DFT (PBE) predicts that OTe2Y2 [P-6m2] has a CBM effective mass of 0.48 m₀.
PET-OMat-S (machine-learned potential) predicts that HfNbSi4W2 [Pmm2] has a volume of 16.1 A^3/atom.
DFT (LDA) predicts that C2Hf3N3Zr2 [Cm] ((100)-plane biaxial strain: +3%) has a density of states within about 0.2 eV of the Fermi energy of 0.265 states/eV per atom.
revPBE predicts that BiAlO3 [I4/mcm] (remark: doubtful: it includes the strain energy of another functional's geometry) has a ΔHf of -1.85 eV atom⁻¹.
GW (G0W0 from PBE) predicts that AlO3Sc [R32] has a computed energy gap of 7.07 eV.
DFT (PBEsol) predicts that ThAu2Al2 [P4/nmm] (-1.5% biaxial strain in the (110) plane) (remark: without LO-TO splitting) has an ω_max(Γ) of 360 cm-1.
MACE-MPA-0 (machine-learned potential) gives Hf2O8TiZr [I-42m] a volume of 11.2 A^3/atom.
MACE-MPA-0 (machine-learned potential) gives GaLaO6Y2 [P3m1] a volume of 13.7 A^3/atom.
DFT (PBE) predicts that Al2TiW [I4/mmm] has a volume of 15.6 A^3/atom.
optB88-vdW gives Hf3SSe5 [R3] (+1% (0001) biaxial strain, out-of-plane dimension fixed) a CBM effective mass of 0.54 m₀.
MACE-MPA-0 (machine-learned potential) predicts that CoGePt3Si3 [Pm] (pressure: 2 GPa) has a volume of 14.6 A^3/atom.
PBE+U gives AgCoZr2F11 [P-1] a volume of 15.3 A^3/atom.